{"formula": "NiPt2Cu2Ga", "sg": "P2/m, #10", "xc": "DFT (LDA)", "remark": "doubtful: it includes the strain energy of another functional's geometry", "mixing energy relative to Ni3Cu2Ga and Pt3Cu2Ga in the Cmmm structure [meV atom⁻¹]": -11.77}